Computed values

Compound & Case & Method & Remark & Result \\
\hline
clean (0001) surface of ruthenium & reaction [C2H5O]* + Ru(dmbd)(CO)3 → [C2H5O]Ru(dmbd)(CO)2* + CO (Ru(dmbd)(CO)3 = tricarbonyl(2,3-dimethylbutadiene)ruthenium) at a full inhibitor layer of ethanol (bound by EtOH → C2H5O* + ½ H2; 5.7 per nm²), cell footprint 1.57 nm² & optB88-vdW//r2SCAN+rVV10 & not checked against measurements; other bonds change too; the separated products may be too high & reaction energy including product desorption, relative to the separated reactants 1.22 eV \\
the reaction CH2NH* → CH2N* + H* on Mo(110) & - & r2SCAN+rVV10//rev-vdW-DF2 & not checked against measurements & reaction energy with each species adsorbed separately -0.60 eV \\